Computed values

Task: estimate the harmonic transition-state theory on rev-vdW-DF2 result for the reaction CH3C(O)CHC(CH2)O* → CH3C(O)CHCCH2* + O* on Si-terminated IrSi(011) (axes b < a < c) precovered with 2.5 OH per nm² (cell cross-section 1.57 nm^2) (remark: this method missed its lab check on clean surfaces' barriers).
Answer: log10 of the forward rate constant in s⁻¹ at 200 °C 1.1, log10 of the forward rate constant in s⁻¹ at 300 °C 3.4, log10 of the forward rate constant in s⁻¹ at 400 °C 5.0 and log10 of the reverse rate coefficient in s⁻¹ per surface site at 300 °C, for unit coverages of the reacting species 8.8